MgSn₅O₆ (P3m1) by DFT (r2SCAN) (remark: doubtful: it includes the strain energy of another functional's geometry) => energy of formation -1.3 eV/atom
Hf₂N₂S (Immm) by DFT (r2SCAN) => computed band gap 2.1 eV